DFT results

compound, system, theory, remark, result
amorphous InGaZnO4 (a-InGaZnO4), "O atom (bonded to 3 In and 1 Zn; 3.53 Å from the defect) at interstitial H (charge -1; as H on metal; nearest metals Zn at 1.7 Å, In at 1.9 Å, Zn at 2.7 Å, In at 2.9 Å and Ga at 3.3 Å)", r2SCAN, such values missed their lab check; a learned potential made the glass; usually not the lowest form at this charge; includes a lasting rearrangement of the glass, oxygen-17 quadrupolar coupling C_Q -1.90 MHz; electric field gradient asymmetry parameter 0.49
α-cristobalite SiO2(101) with 4.9 single Si-OH groups per nm², "reaction O-Si(SiCl3)Cl2* + H2O + H2O → O-Si(SiCl3)Cl(OH)* + HCl + H2O (co-reactant's ligand exchange; following O-H* + Si2Cl6 → O-Si(SiCl3)Cl2* + HCl; the grafted Si is bonded to one O of the surface; SiCl3 = trichlorosilyl), slab model with a 1.63 nm² lateral cell", HSE06-D3(BJ)//r2SCAN+rVV10, not checked against measurements, "coadsorption energy Eco-ads of both molecules before they react, negative if bound -1.15 eV; ΔE_rxn from the separated reactants to the separated products 0.14 eV; reaction energy at the most stable site found, from separated reactants to separated products -0.22 eV; reaction energy ΔE, separated reactants → adsorbed products (before desorption) -0.64 eV; total desorption energy of the two gaseous products 0.79 eV"
β-silicon nitride, "C_i, charge 0, spin 1, about Cs symmetry, nucleus: Si with 4 N at 1.72 to 1.74 Å, 3.3 Å from the atom with the most spin, mean of 2 alike", DD-PBE0 on HSE06 geometries, the isotropic part lacks core polarization, Fermi-contact hyperfine coupling a for silicon-29 -3.09 MHz; anisotropic ²⁹Si hyperfine constant b (A∥ = a + 2b) -0.47 MHz